Simulation summary

| formula | case | functional | remark | ionization energy [eV] |
|---|---|---|---|---|
| zircon-type thulium vanadate | (100)-oriented surface, top layer O, then TmVO2, from the bulk band edges | DFT (r2SCAN) | 4f levels left out | 8.1 |